Within PBEsol+D3(BJ), AgAlSTe in P1 (P1 ordered phase, 58% dissimilar pairs) (remark: doubtful: it includes the strain energy of another functional's geometry) is found to have an energy of formation of -0.44 eV/atom.
Within DFT (LDA), Nb4GaC3 in P63/mmc (remark: doubtful: it includes the strain energy of another functional's geometry) is found to have an energy of formation of -0.67 eV/atom.
Sr2SnTe3 in P-3m1 was studied in MACE-MPA-0 (machine-learned potential), where its energy of formation equals -1.25 eV/atom.
Within MACE-MPA-0 (machine-learned potential), LuInO3 in R3c is found to have an energy of formation of -2.76 eV/atom.
InGaTe2 in I4cm was studied in DFT-PBEsol, where its energy of formation equals -0.27 eV/atom.
Within DFT-r2SCAN, Ti2InN in R3m is found to have an energy of formation of -1.20 eV/atom.
Ni5IrGe3 in Amm2 was studied in DFT-r2SCAN, where its energy of formation equals -0.22 eV/atom.
Experiment gives TaC (Fm-3m) a formation enthalpy of -35 kcal/mol, or -0.759 eV/atom (298 K). Within DFT-PBEsol, rock-salt TaC in Fm-3m is found to have an energy of formation of -0.67 eV/atom.
Within DFT-PBEsol, Ba3SrW2O6F8 in P1 is found to have an energy of formation of -3.22 eV/atom.
CdGeBi2 in I-42d was studied in DFT (LDA) (remark: doubtful: it includes the strain energy of another functional's geometry), where its energy of formation equals 0.24 eV/atom.
HfZrCr4 in P-3m1 was studied in DFT-PBEsol, where its energy of formation equals -0.05 eV/atom.
Within PET-OMat-S (machine-learned potential), Ti3Mo3CN5 in P3m1 is found to have an energy of formation of -0.90 eV/atom.
MgCu2O3 in Cmmm was studied in MACE-MPA-0 (machine-learned potential), where its energy of formation equals -1.22 eV/atom.
Within DFT-HSE06, Ti2MoPt in P4/mmm is found to have an energy of formation of -0.68 eV/atom.
Within DFT (LDA), In2Al6N5As3 in P3m1 (remark: doubtful: it includes the strain energy of another functional's geometry) is found to have an energy of formation of -0.81 eV/atom.
Cs2KRbSe6 in Cm was studied in DFT-r2SCAN, where its energy of formation equals -0.98 eV/atom.
NiCo6Ge in P-6m2 was studied in DFT (LDA), where its energy of formation equals -0.06 eV/atom.
Pd7In in I4/mmm was studied in MS-B86bl (remark: doubtful: it includes the strain energy of another functional's geometry), where its energy of formation equals -0.23 eV/atom.
MgCd3Se2Te2 in P3m1 was studied in MS0, where its energy of formation equals -0.65 eV/atom.
Within PET-MAD-S 1.6 (machine-learned potential), Nb2ZrTaW4Si4 in Amm2 is found to have an energy of formation of -0.40 eV/atom.
Sn2PbCdS4 in Cmmm was studied in PET-OMat-S (machine-learned potential), where its energy of formation equals -0.46 eV/atom.
Within rev-vdW-DF2, AlAsSe in P21/m is found to have an energy of formation of -0.52 eV/atom.
ScIn2YN4 in Pmm2 was studied in RPA@r²SCAN, where its energy of formation equals -0.80 eV/atom.
Ba2Cu2PAs in P-6m2 was studied in DFT-r2SCAN, where its energy of formation equals -0.89 eV/atom.